Relaxed structures from a DFT study of these cases:
- S on Si's site with added H near the interface of SiO2 on Si(001) (model 3)
- S on Si's site near the interface of SiO2 on Si(001) (model 3)

They can include metastable forms and reference structures, such as a clean host or a free molecule. Learned potentials proposed many of the starting structures, and made any amorphous part.

A periodic cell (H7O69SSi132, net moment 1 μB), relaxed in r2SCAN:
209
Lattice="10.8886 0 0 0 10.8886 0 0.5359 0.1607 30.0152" pbc="T T T"
O 2.792 8.175 0.147
O 8.3 2.687 0.24
Si 4.367 4.097 0.632
Si 1.635 7.085 0.601
Si 3.911 9.298 0.62
Si 1.26 1.266 0.721
Si 9.111 9.081 0.732
Si 7.223 1.548 0.764
Si 9.414 3.757 0.825
Si 7.425 7.356 0.762
Si 2.788 5.393 1.848
Si 5.551 8.186 1.939
Si 2.805 0.011 1.968
Si 5.643 2.748 2.042
Si 8.295 5.495 1.964
Si 0.061 8.187 1.958
Si 8.268 10.823 2.087
Si 10.907 2.6 2.177
Si 4.202 1.363 3.325
Si 1.462 4.067 3.323
Si 4.192 6.739 3.259
Si 1.427 9.541 3.341
Si 6.949 4.131 3.39
Si 9.689 6.768 3.37
Si 6.815 9.541 3.405
Si 9.601 1.24 3.511
Si 2.817 8.122 4.632
Si 2.827 2.711 4.689
Si 0.131 5.409 4.736
Si 5.521 5.431 4.714
Si 8.251 8.139 4.687
Si 8.254 2.703 4.752
Si 0.11 10.815 4.81
Si 5.503 10.902 4.761
Si 1.469 1.345 6.08
Si 6.886 1.355 6.115
Si 9.639 4.046 6.084
Si 4.168 4.067 6.084
Si 1.486 6.787 6.073
Si 6.902 6.776 6.063
Si 4.144 9.483 6.052
Si 9.601 9.463 6.115
Si 10.977 2.682 7.442
Si 8.268 5.409 7.428
Si 5.526 8.125 7.405
Si 2.801 10.847 7.424
Si 5.532 2.719 7.451
Si 2.811 5.422 7.465
Si 10.982 8.109 7.45
Si 8.252 10.854 7.464
Si 4.16 1.335 8.757
Si 9.623 1.334 8.828
Si 1.412 4.05 8.806
Si 6.916 4.063 8.812
Si 9.63 6.743 8.815
Si 4.194 6.785 8.82
Si 1.443 9.492 8.801
Si 6.881 9.451 8.785
Si 2.792 2.685 10.112
Si 5.498 10.829 10.073
Si 8.253 2.696 10.195
Si 5.563 5.415 10.177
Si 10.947 5.383 10.216
Si 2.81 8.144 10.17
Si 8.253 8.086 10.161
Si 10.984 10.846 10.175
Si 6.842 1.26 11.424
Si 1.486 1.326 11.511
Si 4.153 4.039 11.454
Si 1.482 6.736 11.528
Si 9.606 9.462 11.499
Si 4.152 9.559 11.51
Si 9.583 4.039 11.642
Si 6.905 6.752 11.599
Si 5.426 2.568 12.726
Si 10.99 8.104 12.834
Si 5.559 8.236 12.819
Si 8.197 10.824 12.794
Si 11.062 2.69 12.874
Si 2.906 5.417 12.889
Si 2.829 10.905 12.944
Si 8.336 5.517 13.065
H 6.366 3.456 13.431
Si 9.601 1.288 14.047
Si 1.435 9.443 14.148
Si 1.569 4.043 14.245
Si 4.254 6.913 14.19
Si 4.202 1.38 14.343
Si 6.89 9.525 14.262
Si 9.73 6.853 14.368
S 7.42 4.679 14.975
Si 10.891 10.769 15.39
Si 2.826 8.195 15.53
Si 8.555 2.641 15.59
Si 11.136 5.401 15.615
Si 3.114 2.978 15.725
Si 5.752 6.001 15.742
Si 8.288 8.234 15.661
Si 5.608 10.932 15.667
O 1.081 0.923 16.059
Si 4.268 4.658 16.846
Si 7.299 1.182 16.933
Si 10.227 3.648 16.859
Si 1.823 6.576 16.904
Si 4.014 9.675 16.879
Si 9.426 9.797 16.924
O 2.468 2.551 17.229
Si 0.928 2.006 17.254
Si 6.93 7.283 17.342
O 3.041 5.604 17.422
O 8.351 10.921 17.475
H 3.081 10.611 17.565
O 5.051 4.027 18.123
O 6.789 2.035 18.227
H 9.767 4.012 18.212
O 1.104 7.213 18.223
O 10.031 9.021 18.239
Si 5.381 8.651 18.425
O 0.405 1.186 18.555
Si 6.344 3.444 18.883
O 7.577 4.508 18.889
O 9.576 6.471 18.955
Si 10.646 7.7 18.962
Si 7.997 6.072 19.143
O 5.957 9.943 19.273
O 4.772 7.613 19.558
Si 10.962 1.251 20.135
O 5.876 3.165 20.39
O 9.366 1.206 20.491
O 11.062 8.147 20.461
O 0.697 2.637 20.653
O 7.736 6.345 20.737
O 4.647 0.853 20.814
Si 5.649 10.48 20.771
O 0.722 10.795 20.784
O 3.279 3.052 20.983
Si 4.726 2.413 21.238
Si 4.58 7.732 21.168
O 1.595 5.018 21.403
Si 10.936 9.456 21.406
O 7.048 10.976 21.386
Si 1.799 3.397 21.548
O 3.056 7.317 21.518
Si 8.617 0.293 21.619
O 4.95 9.26 21.59
O 9.35 9.737 21.624
O 5.535 6.727 21.991
Si 7.027 6.145 22.185
Si 2.346 6.112 22.331
O 6.997 4.59 22.657
O 5.199 2.589 22.777
O 0.762 9.183 22.819
O 1.55 2.852 23.046
O 8.781 0.988 23.063
O 3.486 5.27 23.118
O 7.741 6.996 23.364
O 1.36 6.716 23.451
Si 6.212 3.536 23.616
H 1.998 3.259 23.795
Si 0.674 8.075 23.987
O 10.042 7.732 24.321
O 7.208 2.571 24.444
Si 8.088 1.211 24.499
O 5.349 4.396 24.687
Si 3.916 5.13 24.66
Si 8.587 7.222 24.724
O 7.174 10.801 24.896
O 2.744 4.199 25.303
O 1.386 8.637 25.304
O 4.01 6.58 25.352
O 8.691 5.809 25.529
O 9.295 1.418 25.552
O 7.952 8.373 25.68
O 5.431 8.819 25.71
Si 6.871 9.559 25.907
H 2.835 10.625 25.901
O 0.737 2.682 26.142
Si 4.535 7.664 26.435
Si 2.155 9.455 26.465
Si 2.014 3.561 26.598
Si 10.143 2.227 26.653
O 9.344 3.603 26.993
Si 8.944 5.178 27
O 3.259 8.42 27.088
O 3.089 2.606 27.33
O 5.258 4.144 27.423
O 6.905 10.186 27.407
O 5.395 6.828 27.537
O 1.6 4.776 27.57
O 1.091 9.96 27.579
O 5.341 1.434 27.739
O 10.154 6.024 27.704
O 7.579 5.335 27.843
O 10.352 1.193 27.891
Si 4.537 2.807 28.012
Si 5.996 5.431 28.105
Si 6.125 0.218 28.484
Si 0.554 5.513 28.553
Si 11.001 10.758 28.587
O 9.884 9.729 29.171
O 1.358 6.709 29.284
H 7.67 7.28 29.345
O 5.078 10.17 29.295
O 7.19 0.912 29.473
O 4.377 3.097 29.599
O 10.893 4.428 29.61
H 2.314 2.352 29.725
O 5.729 5.343 29.71
O 0.912 0.312 29.918

A periodic cell (H7O69SSi132, net moment 1 μB), relaxed in r2SCAN:
209
Lattice="10.8886 0 0 0 10.8886 0 0.5359 0.1607 30.0152" pbc="T T T"
O 2.828 8.183 0.147
O 8.338 2.697 0.237
Si 4.413 4.107 0.634
Si 1.672 7.094 0.603
Si 3.946 9.307 0.623
Si 1.302 1.275 0.713
Si 9.153 9.092 0.739
Si 7.263 1.559 0.766
Si 9.454 3.765 0.823
Si 7.468 7.369 0.759
Si 2.833 5.404 1.848
Si 5.594 8.2 1.935
Si 2.847 0.024 1.967
Si 8.344 5.51 1.956
Si 0.106 8.2 1.963
Si 5.694 2.767 2.051
Si 8.312 10.837 2.089
Si 0.063 2.609 2.17
Si 4.248 1.375 3.321
Si 1.507 4.075 3.319
Si 4.241 6.753 3.258
Si 1.474 9.556 3.342
Si 7.01 4.154 3.391
Si 9.733 6.778 3.369
Si 6.858 9.553 3.403
Si 9.65 1.253 3.51
Si 2.87 8.14 4.631
Si 2.876 2.725 4.686
Si 0.18 5.42 4.732
Si 5.582 5.456 4.712
Si 8.297 8.152 4.683
Si 5.549 0.028 4.758
Si 8.317 2.725 4.753
Si 0.163 10.834 4.81
Si 1.526 1.359 6.085
Si 6.936 1.379 6.099
Si 4.234 4.08 6.064
Si 9.708 4.057 6.098
Si 1.539 6.799 6.06
Si 6.951 6.805 6.076
Si 4.194 9.503 6.058
Si 9.649 9.479 6.101
Si 5.584 2.733 7.443
Si 2.888 5.44 7.435
Si 8.319 5.421 7.422
Si 0.146 8.126 7.429
Si 5.576 8.166 7.428
Si 2.857 10.868 7.437
Si 8.302 10.882 7.439
Si 0.173 2.699 7.466
Si 9.671 1.34 8.813
Si 4.224 1.359 8.775
Si 1.549 4.064 8.806
Si 6.96 4.075 8.804
Si 4.236 6.8 8.816
Si 9.69 6.761 8.787
Si 1.487 9.504 8.793
Si 6.932 9.525 8.793
Si 11.054 5.397 10.142
Si 8.291 8.116 10.104
Si 5.554 10.899 10.137
Si 2.916 2.707 10.181
Si 8.325 2.723 10.173
Si 5.626 5.451 10.166
Si 2.85 8.16 10.169
Si 11.026 10.853 10.165
Si 1.528 1.335 11.498
Si 6.931 1.345 11.503
Si 9.676 4.107 11.53
Si 1.513 6.747 11.517
Si 7.006 6.766 11.541
Si 9.642 9.444 11.466
Si 4.198 9.562 11.517
Si 4.299 4.09 11.557
Si 11.07 2.712 12.812
Si 10.937 8.031 12.833
Si 5.599 8.192 12.79
Si 8.223 10.771 12.782
Si 5.531 2.604 12.927
Si 8.226 5.305 12.933
Si 2.925 5.434 12.905
Si 2.819 10.876 12.936
Si 9.633 1.262 13.976
Si 1.388 9.4 14.135
Si 1.548 4.048 14.217
Si 4.263 6.922 14.202
Si 9.582 6.717 14.268
Si 6.876 9.496 14.256
Si 4.14 1.347 14.388
S 6.703 3.754 14.631
Si 10.855 10.735 15.386
Si 8.425 2.497 15.491
Si 2.781 8.157 15.537
H 5.879 3.018 15.558
Si 11.062 5.397 15.551
Si 8.259 8.162 15.626
Si 5.546 10.86 15.673
Si 3.027 2.981 15.75
Si 5.625 5.977 15.828
O 1.036 0.869 16.095
Si 10.056 3.651 16.717
Si 7.223 1.097 16.933
Si 4.158 4.645 16.927
Si 1.733 6.538 16.902
Si 3.967 9.613 16.907
Si 9.368 9.736 16.902
Si 0.776 2.01 17.214
O 2.289 2.616 17.231
Si 6.912 7.235 17.329
O 2.889 5.536 17.491
O 8.289 10.852 17.465
H 3.066 10.579 17.597
H 9.577 4.005 18.065
O 6.745 2.022 18.191
O 4.955 3.988 18.188
O 1.032 7.22 18.202
O 9.954 8.99 18.242
Si 5.367 8.607 18.439
O 11.135 1.245 18.538
Si 6.28 3.404 18.894
O 7.501 4.482 18.911
O 9.535 6.424 18.96
Si 10.58 7.675 18.962
Si 7.951 6.039 19.15
O 5.92 9.91 19.292
O 4.785 7.557 19.573
Si 10.888 1.254 20.132
O 5.853 3.081 20.403
O 9.303 1.208 20.518
O 11.003 8.125 20.458
O 0.666 2.611 20.667
O 7.702 6.334 20.741
O 0.664 10.778 20.722
Si 5.615 10.438 20.796
O 4.599 0.8 20.859
O 3.253 3.015 21.015
Si 4.565 7.682 21.179
Si 4.696 2.364 21.269
O 1.564 4.986 21.413
Si 10.901 9.447 21.386
O 7.008 10.944 21.416
O 3.034 7.277 21.502
Si 8.576 0.279 21.645
Si 1.769 3.366 21.567
O 4.928 9.209 21.608
O 9.32 9.729 21.64
O 5.51 6.682 22.019
Si 7.01 6.116 22.195
Si 2.316 6.087 22.33
O 6.994 4.554 22.648
O 5.184 2.561 22.802
O 0.765 9.188 22.782
O 8.758 0.979 23.082
O 1.513 2.83 23.066
O 3.456 5.253 23.122
O 1.333 6.716 23.439
O 7.73 6.967 23.37
Si 6.204 3.518 23.623
H 1.973 3.233 23.81
Si 0.665 8.09 23.961
O 10.024 7.773 24.287
Si 8.084 1.211 24.524
O 7.198 2.567 24.469
O 5.35 4.403 24.677
Si 3.912 5.128 24.658
Si 8.59 7.222 24.716
O 7.177 10.799 24.92
O 2.756 4.188 25.31
O 4.013 6.582 25.34
O 1.381 8.65 25.276
O 8.741 5.814 25.52
O 9.302 1.43 25.563
O 7.944 8.358 25.681
O 5.428 8.828 25.725
Si 6.875 9.552 25.923
H 2.851 10.619 25.877
O 0.755 2.682 26.161
Si 4.53 7.664 26.432
Si 2.155 9.459 26.442
Si 2.034 3.56 26.613
Si 10.155 2.236 26.665
O 9.363 3.616 27.001
Si 8.973 5.194 26.999
O 3.244 8.412 27.074
O 3.114 2.612 27.347
O 5.286 4.147 27.42
O 6.931 10.178 27.422
O 5.389 6.829 27.535
O 1.628 4.79 27.568
O 1.095 9.977 27.551
O 5.375 1.44 27.736
O 10.18 6.035 27.711
O 7.597 5.365 27.821
O 10.359 1.203 27.903
Si 4.569 2.812 28.018
Si 6.015 5.441 28.098
Si 6.154 0.226 28.49
Si 0.584 5.525 28.555
Si 11.026 10.77 28.583
O 9.919 9.737 29.177
O 1.388 6.718 29.29
H 7.717 7.295 29.34
O 5.101 10.183 29.297
O 7.218 0.922 29.479
O 4.425 3.101 29.606
O 10.932 4.429 29.604
H 2.358 2.366 29.724
O 5.767 5.352 29.705
O 0.961 0.322 29.9

A periodic cell (H7O69SSi132, charge -1), relaxed in r2SCAN:
209
Lattice="10.8886 0 0 0 10.8886 0 0.5359 0.1607 30.0152" pbc="T T T"
O 2.79 8.174 0.15
O 8.299 2.685 0.245
Si 4.366 4.098 0.642
Si 1.634 7.085 0.612
Si 3.911 9.296 0.629
Si 1.262 1.268 0.731
Si 9.111 9.084 0.743
Si 7.223 1.548 0.776
Si 9.412 3.756 0.836
Si 7.426 7.358 0.773
Si 2.787 5.393 1.859
Si 5.55 8.187 1.949
Si 8.296 5.495 1.975
Si 0.061 8.187 1.969
Si 2.805 10.898 1.977
Si 5.642 2.749 2.052
Si 8.267 10.823 2.098
Si 10.905 2.598 2.186
Si 4.202 1.362 3.336
Si 1.461 4.064 3.334
Si 4.192 6.739 3.271
Si 6.949 4.131 3.401
Si 9.689 6.768 3.382
Si 1.427 9.54 3.353
Si 6.815 9.54 3.417
Si 9.6 1.239 3.523
Si 2.817 8.121 4.646
Si 2.826 2.71 4.701
Si 0.13 5.407 4.748
Si 5.52 5.43 4.726
Si 8.251 8.138 4.699
Si 8.253 2.702 4.762
Si 0.11 10.814 4.822
Si 5.502 10.901 4.772
Si 1.468 1.345 6.093
Si 6.886 1.354 6.127
Si 9.637 4.043 6.097
Si 4.167 4.067 6.095
Si 1.486 6.785 6.086
Si 6.902 6.775 6.076
Si 4.145 9.483 6.065
Si 9.601 9.461 6.128
Si 8.266 5.406 7.439
Si 5.525 8.124 7.417
Si 2.801 10.846 7.435
Si 5.532 2.719 7.46
Si 10.976 2.681 7.454
Si 2.81 5.42 7.477
Si 10.979 8.105 7.463
Si 8.252 10.853 7.475
Si 4.162 1.335 8.766
Si 9.622 1.333 8.841
Si 1.411 4.049 8.82
Si 6.916 4.06 8.825
Si 9.627 6.736 8.829
Si 4.194 6.783 8.832
Si 6.883 9.449 8.798
Si 1.443 9.49 8.811
Si 2.792 2.682 10.117
Si 5.498 10.83 10.078
Si 8.254 2.694 10.205
Si 5.564 5.416 10.185
Si 10.939 5.373 10.231
Si 2.808 8.142 10.177
Si 8.249 8.076 10.171
Si 10.983 10.842 10.181
Si 6.843 1.258 11.431
Si 1.488 1.321 11.513
Si 4.149 4.04 11.458
Si 1.478 6.731 11.532
Si 9.607 9.452 11.503
Si 4.147 9.565 11.512
Si 6.907 6.744 11.614
Si 9.569 4.038 11.664
Si 5.422 2.564 12.72
Si 10.987 8.097 12.838
Si 5.548 8.233 12.811
Si 8.202 10.814 12.787
Si 11.056 2.677 12.867
Si 2.9 5.418 12.887
Si 2.825 10.901 12.944
Si 8.32 5.508 13.075
H 6.353 3.459 13.428
Si 9.622 1.25 14.039
Si 1.565 4.034 14.236
Si 4.229 6.931 14.185
Si 1.434 9.436 14.15
Si 4.2 1.377 14.338
Si 6.886 9.519 14.252
Si 9.726 6.839 14.365
S 7.383 4.661 14.951
Si 10.896 10.753 15.381
Si 8.571 2.623 15.523
Si 2.822 8.2 15.527
Si 11.133 5.393 15.609
Si 8.287 8.226 15.649
Si 3.123 2.987 15.713
Si 5.744 6.039 15.699
Si 5.623 10.941 15.655
O 1.086 0.905 16.059
Si 10.218 3.622 16.825
Si 4.28 4.686 16.813
Si 7.34 1.19 16.896
Si 1.824 6.57 16.891
Si 4.027 9.679 16.863
Si 9.422 9.791 16.909
Si 0.932 2.009 17.234
O 2.475 2.549 17.214
Si 6.922 7.286 17.328
O 3.035 5.595 17.419
O 8.346 10.903 17.481
H 3.102 10.616 17.561
O 5.067 4.046 18.092
O 6.813 2.048 18.191
H 9.743 3.982 18.176
O 1.108 7.205 18.219
O 10.035 9.018 18.23
Si 5.391 8.656 18.412
O 0.423 1.198 18.555
Si 6.352 3.447 18.847
O 7.583 4.512 18.9
Si 10.647 7.696 18.945
O 9.576 6.468 18.954
Si 7.993 6.08 19.124
O 5.956 9.947 19.278
O 4.773 7.625 19.558
Si 10.959 1.255 20.124
O 5.87 3.154 20.354
O 9.362 1.21 20.482
O 11.061 8.143 20.452
O 0.684 2.637 20.672
O 7.736 6.362 20.727
O 4.631 0.852 20.815
Si 5.643 10.486 20.766
O 0.71 10.797 20.783
O 3.274 3.06 20.969
Si 4.724 2.418 21.211
Si 4.584 7.741 21.162
O 1.592 5.02 21.408
Si 10.921 9.453 21.387
O 7.036 10.995 21.391
Si 1.798 3.399 21.545
O 3.061 7.322 21.521
Si 8.611 0.294 21.603
O 4.95 9.267 21.598
O 9.333 9.732 21.602
O 5.537 6.738 21.996
Si 7.031 6.156 22.17
Si 2.348 6.117 22.328
O 6.999 4.599 22.646
O 5.197 2.603 22.753
O 0.735 9.183 22.81
O 1.569 2.857 23.049
O 8.79 0.973 23.057
O 3.485 5.273 23.119
O 7.751 6.996 23.36
O 1.364 6.724 23.451
Si 6.212 3.54 23.595
H 2.023 3.272 23.789
Si 0.673 8.081 23.981
O 10.049 7.724 24.346
O 7.21 2.57 24.419
Si 8.091 1.212 24.485
O 5.353 4.389 24.679
Si 3.923 5.131 24.658
Si 8.585 7.222 24.725
O 7.176 10.807 24.899
O 2.749 4.209 25.311
O 4.025 6.581 25.349
O 1.397 8.656 25.288
O 9.296 1.428 25.542
O 8.679 5.81 25.536
O 7.948 8.377 25.677
O 5.429 8.827 25.719
Si 6.872 9.565 25.91
H 2.847 10.63 25.923
O 0.739 2.688 26.144
Si 4.539 7.664 26.437
Si 2.156 9.456 26.466
Si 10.144 2.229 26.649
Si 2.017 3.565 26.602
O 9.344 3.603 26.992
Si 8.944 5.179 27.005
O 3.254 8.411 27.086
O 3.093 2.608 27.33
O 5.262 4.144 27.425
O 6.908 10.191 27.41
O 5.4 6.829 27.538
O 1.603 4.776 27.579
O 1.085 9.953 27.575
O 5.341 1.434 27.745
O 10.158 6.022 27.702
O 10.351 1.188 27.881
O 7.581 5.332 27.853
Si 4.539 2.809 28.018
Si 5.997 5.432 28.113
Si 6.126 0.218 28.493
Si 0.553 5.512 28.562
Si 11.001 10.758 28.588
O 9.885 9.732 29.178
O 1.356 6.709 29.291
O 5.079 10.166 29.298
H 7.672 7.283 29.355
O 7.191 0.913 29.48
O 4.377 3.102 29.601
O 10.885 4.426 29.612
H 2.319 2.358 29.741
O 5.726 5.345 29.715
O 0.921 0.32 29.908

A periodic cell (H7O69SSi132, net moment 1 μB), relaxed in r2SCAN:
209
Lattice="10.8886 0 0 0 10.8886 0 0.5359 0.1607 30.0152" pbc="T T T"
O 2.83 8.169 0.14
O 8.342 2.685 0.23
Si 4.41 4.103 0.634
Si 1.673 7.083 0.599
Si 3.945 9.295 0.616
Si 1.3 1.259 0.71
Si 7.467 7.354 0.745
Si 9.147 9.081 0.723
Si 7.262 1.552 0.758
Si 9.461 3.751 0.813
Si 2.83 5.394 1.846
Si 8.346 5.496 1.94
Si 0.101 8.188 1.95
Si 5.594 8.184 1.923
Si 5.692 2.754 2.041
Si 2.845 10.896 1.961
Si 8.308 10.822 2.076
Si 0.065 2.596 2.165
Si 4.242 6.737 3.249
Si 4.249 1.358 3.311
Si 1.508 4.059 3.313
Si 1.473 9.536 3.331
Si 7.014 4.136 3.375
Si 9.734 6.761 3.356
Si 6.858 9.535 3.391
Si 9.65 1.233 3.496
Si 2.867 8.12 4.62
Si 2.876 2.703 4.676
Si 8.318 2.705 4.736
Si 0.179 5.401 4.722
Si 5.583 5.43 4.694
Si 8.296 8.13 4.67
Si 5.548 10.896 4.747
Si 0.161 10.811 4.796
Si 4.192 9.478 6.044
Si 1.524 1.334 6.07
Si 6.938 1.36 6.08
Si 9.71 4.03 6.084
Si 4.236 4.058 6.05
Si 1.538 6.777 6.051
Si 6.953 6.771 6.055
Si 9.65 9.454 6.088
Si 5.583 2.707 7.428
Si 2.887 5.414 7.421
Si 8.321 5.39 7.405
Si 0.143 8.1 7.42
Si 5.572 8.121 7.398
Si 2.852 10.84 7.421
Si 8.303 10.862 7.413
Si 0.174 2.672 7.452
Si 6.933 9.481 8.737
Si 4.223 1.327 8.754
Si 9.674 1.311 8.798
Si 1.556 4.032 8.793
Si 6.961 4.048 8.789
Si 9.691 6.72 8.775
Si 4.234 6.768 8.807
Si 1.487 9.476 8.783
Si 11.06 5.362 10.135
Si 8.29 8.089 10.068
Si 5.546 10.821 10.072
Si 2.924 2.677 10.168
Si 8.304 2.673 10.155
Si 5.613 5.405 10.158
Si 2.843 8.126 10.161
Si 11.024 10.823 10.156
Si 6.915 1.236 11.426
Si 9.643 9.394 11.444
Si 1.534 1.307 11.484
Si 9.686 4.043 11.502
Si 1.528 6.701 11.521
Si 6.965 6.783 11.503
Si 4.193 9.533 11.5
Si 4.316 4.027 11.564
Si 8.231 10.723 12.747
Si 11.078 2.67 12.815
Si 8.38 5.474 12.795
Si 10.946 8.001 12.825
Si 5.584 8.187 12.807
Si 5.568 2.483 12.877
Si 2.964 5.408 12.911
Si 2.827 10.854 12.928
Si 9.664 1.176 13.95
Si 1.402 9.376 14.117
S 6.907 3.57 14.23
Si 1.554 4.04 14.195
Si 4.258 6.931 14.239
Si 9.613 6.744 14.334
Si 6.88 9.493 14.257
Si 4.157 1.33 14.378
H 6.887 5.583 15.289
Si 8.372 2.411 15.374
Si 10.89 10.702 15.378
Si 2.761 8.157 15.544
Si 11.07 5.359 15.565
Si 3.045 2.995 15.718
Si 8.241 8.18 15.663
Si 5.549 10.851 15.688
Si 5.676 6.122 15.924
O 1.048 0.864 16.081
Si 9.983 3.599 16.634
Si 7.252 1.085 16.927
Si 4.232 4.633 16.886
Si 1.755 6.514 16.907
Si 3.938 9.632 16.909
Si 9.4 9.737 16.9
Si 0.762 2.023 17.177
O 2.265 2.66 17.183
O 2.972 5.554 17.436
Si 6.898 7.394 17.457
H 3.03 10.627 17.544
O 8.329 10.856 17.477
H 9.466 3.963 17.966
O 6.829 2.057 18.168
O 4.972 3.941 18.16
O 1.063 7.161 18.232
O 10.012 8.977 18.217
O 11.146 1.284 18.526
Si 5.332 8.719 18.503
Si 6.311 3.413 18.884
O 7.483 4.543 18.921
O 9.542 6.429 18.961
Si 10.608 7.662 18.963
Si 7.951 6.091 19.181
O 5.838 10.04 19.34
O 4.757 7.65 19.622
Si 10.9 1.29 20.121
O 5.879 3.064 20.389
O 9.316 1.254 20.523
O 11.011 8.142 20.456
O 0.687 2.645 20.655
O 0.663 10.804 20.704
O 7.737 6.373 20.777
Si 5.592 10.507 20.871
O 4.556 0.845 20.971
O 3.273 3.103 20.982
Si 4.571 7.736 21.232
Si 4.694 2.426 21.282
O 7.008 0.125 21.438
O 1.562 5.034 21.422
Si 10.896 9.474 21.37
Si 8.584 0.322 21.644
Si 1.784 3.413 21.55
O 3.041 7.33 21.557
O 9.313 9.763 21.611
O 4.958 9.25 21.684
O 5.523 6.708 22.031
Si 7.028 6.156 22.219
Si 2.314 6.124 22.354
O 7.024 4.594 22.67
O 5.168 2.655 22.811
O 0.75 9.217 22.773
O 1.55 2.852 23.045
O 8.78 0.999 23.092
O 3.454 5.28 23.137
O 7.735 7.013 23.395
O 1.322 6.745 23.458
Si 6.217 3.567 23.639
H 2.017 3.246 23.79
Si 0.668 8.132 23.964
O 10.031 7.822 24.319
Si 8.08 1.223 24.524
O 7.192 2.58 24.466
O 5.373 4.461 24.695
Si 3.914 5.147 24.67
Si 8.602 7.254 24.739
O 7.17 10.808 24.908
O 2.773 4.176 25.306
O 1.41 8.709 25.258
O 3.982 6.598 25.361
O 8.758 5.837 25.527
O 9.285 1.434 25.578
O 7.949 8.378 25.71
O 5.428 8.829 25.718
Si 6.869 9.566 25.92
H 2.872 10.665 25.912
O 0.748 2.68 26.147
Si 4.524 7.679 26.44
Si 2.168 9.496 26.447
Si 2.026 3.56 26.6
Si 10.151 2.243 26.667
O 9.366 3.628 27
Si 8.968 5.203 27.003
O 3.248 8.444 27.083
O 3.093 2.614 27.356
O 5.261 4.154 27.422
O 6.917 10.195 27.415
O 1.608 4.8 27.537
O 5.38 6.838 27.541
O 1.092 9.994 27.548
O 5.356 1.445 27.736
O 10.162 6.042 27.739
O 7.58 5.361 27.806
O 10.358 1.216 27.911
Si 4.55 2.816 28.02
Si 6.001 5.444 28.095
Si 6.141 0.233 28.487
Si 0.58 5.519 28.552
Si 11.017 10.774 28.583
O 9.91 9.733 29.162
O 1.394 6.706 29.284
H 7.713 7.282 29.327
O 5.095 10.182 29.294
O 7.21 0.926 29.47
O 4.412 3.102 29.608
O 10.947 4.409 29.597
H 2.354 2.338 29.712
O 5.764 5.349 29.704
O 0.942 0.309 29.911
